Calculated properties

[r2SCAN + Kubo-Greenwood on PBEsol geometries] hexagonal ruthenium (Ru) [P63/mmc], I randomly substituted for Ru, 3.1 defects per 100 lattice sites, static lattice, directionally averaged: residual (zero-temperature) resistivity = 31.0 μΩ-cm, residual resistivity per unit defect concentration = 9.9 μΩ cm per % of sites
[LDA + Kubo-Greenwood on PBEsol geometries] CuAl2 [I4/mcm], randomly placed Cl atoms on Al sites, 2.9 per 100 lattice sites, or 4% of the Al sites, atoms at rest, averaged over directions (remark: many defects may have changed form on relaxing): residual (zero-temperature) resistivity = 31.0 μΩ-cm, residual resistivity per unit defect concentration = 11 μΩ cm per % of sites